transition-state theory on HSE06-D3(BJ)//r2SCAN+rVV10 run on otherwise H-terminated Si(001)-(2×1), reaction Si4H10(g) → Si2H5* + Si2H5* (dissociative adsorption) at the two atoms of one dimer (bare Si and bare Si), 2.36 nm² surface cell (remark: r2SCAN+rVV10 missed its lab check on barriers; a lower path may exist) finished: log10(k/s⁻¹) from the adsorbed state at 800 °C = 8.7, log10(k/s⁻¹) from the adsorbed state at 1000 °C = 9.5
transition-state theory on ωB97M-V//r2SCAN+rVV10 run on otherwise H-covered Si(001)-2×1, reaction SiH2Cl* → SiH* + HCl(g) (elimination from an adsorbed fragment; the group's Cl leaves with one of its own H atoms) at the two atoms of one dimer (Ge-SiH2Cl and Ge-H), 2.36 nm² cell (remark: not checked against measurements) finished: log10 of the rate coefficient in s⁻¹ for crossing the barrier from the path's starting point at 400 °C = -9.5, log10 of the rate coefficient in s⁻¹ for crossing the barrier from the path's starting point at 600 °C = -4.2, log10 of the rate coefficient in s⁻¹ for crossing the barrier from the path's starting point at 800 °C = -0.8, log10 of the rate coefficient in s⁻¹ for crossing the barrier from the path's starting point at 1000 °C = 1.5
transition-state theory on r2SCAN+rVV10 run on α-cristobalite SiO2(101) with 4.9 Si-H per nm², etch step (*O)3SiH + HF(g) + HF(g) → (*O)3SiF + HF(g) + H2(g) (HF replacing H, with a second HF as the proton's relay), 1.63 nm² surface cell (remark: this method missed its lab check on barriers) finished: log10(k/s⁻¹) for barrier crossing from the adsorbed state at 25 °C = -10.2, log10(k/s⁻¹) for barrier crossing from the adsorbed state at 250 °C = -0.9, log10(k/s⁻¹) for barrier crossing from the adsorbed state at 600 °C = 4.0